DFT results

With PBEsol, we obtain for PtCo2CuAl4 (R-3m) a formation energy from the elements of -0.60 eV per atom.
Calculations on Bi4SnTe4 (C2/m) with r²SCAN yield a mean atomic volume of 35.7 Å³ per atom.
Calculations on Ga2BN3 (Imm2) (at 10 GPa) with PBEsol yield a calculated lowest direct bandgap of 2.973 eV.
Calculations on BaSrLi2P2 (P-3m1) with LDA yield a calculated lowest direct bandgap of 0.979 eV.